First-principles data

crystal & system & theory & remark & energy of the crystal that it was cut from relative to the bulk monoclinic (P21/c) phase [meV per cation] \\
\hline
unsupported 6-cation-layer Hf$_{0.5}$Zr$_{0.5}$O$_2$ (110) slab cleaved from the tetragonal P42/nmc phase & indices based on a 3.6 × 3.6 × 5.2 Å unit cell, layered Hf/Zr ordering, 1 adsorbed HF per face, 26 Å² surface cell & PBEsol on r2SCAN+rVV10 geometries & not checked against measurements & 106.6 \\
polar o-phase (Pca21) HfO$_2$ (111) film with 5 layers of metal ions and vacuum on both sides & polar axis ∥ c, double-sided HCl adsorption at 1 per 45 Å² per face & PBEsol on r2SCAN+rVV10 geometries & not checked against measurements & 60.0 \\
unsupported 6-cation-layer ZrO$_2$ (001) slab cleaved from the tetragonal P42/nmc phase & indexing cell: 3.6 × 3.6 × 5.2 Å, surface substitution: O → 2 F, count on each face: 1 per 26 Å² cell & r2SCAN on r2SCAN+rVV10 geometries & not checked against measurements & 79.8 \\